[DFT-PBE] cubic WSi2 (Fm-3m, No. 225) (remark: doubtful: it includes the strain energy of another functional's geometry): energy relative to the MoSi2 type structure = 864.7 meV/atom
[r2SCAN+rVV10] C40 TaGe2 (remark: doubtful: it includes the strain energy of another functional's geometry): energy relative to the MoSi2 type structure = -52.63 meV/atom